Q: What does ωB97M-V//r²SCAN+rVV10 give for CF₂ adsorbed on amorphous SiO₂ with 4.1 F per nm² (coverage 0.69 per nm², reacted: its C on 1 O and 1 Si, inserted into a surface bond, and in the surface 1 Si-O bond opened) (remark: not checked against measurements; one small patch, and a learned potential made the glass; the surface is metastable, as it has a lower form; other products may be lower)?
A: The reactive adsorption energy E_ads vs. gas-phase adsorbate (more negative = stronger binding) is -1.49 eV.

Task: estimate the rev-vdW-DF2//r²SCAN+rVV10 result for O3 adsorbed on bare monoclinic HfO2(001) (coverage 0.95 per nm², reacted: split into O2 (on Hf) and O (on Hf and O), 1 O-O bond opened) (remark: the surface is metastable, as it has a lower form; other products may be lower).
Answer: reactive adsorption energy E_ads vs. gas-phase adsorbate (more negative = stronger binding) -1.61 eV

Q: What does rev-vdW-DF2//r²SCAN+rVV10 give for HI/hydroxylated anatase TiO₂(001), terminal OH density 4.7 nm⁻² (coverage 0.78 per nm², reacted: split into I (on Ti) and H (on O), 1 I-H bond opened) (remark: not checked against measurements; the real surface's reconstruction is left out; other products may be lower)?
A: The reactive adsorption energy E_ads vs. gas-phase adsorbate (more negative = stronger binding) is -0.69 eV.

Q: What does vdW-DF2 give for SiH2I2 adsorbed on Mo(110), with half a layer of O in threefold hollows (2×1) (coverage 0.89 per nm², reacted: split into SiH2 (on O) and 2 × I (on Mo), 2 I-Si bonds opened) (remark: not checked against measurements; other products may be lower)?
A: The reactive adsorption energy E_ads vs. gas-phase adsorbate (more negative = stronger binding) is -2.13 eV.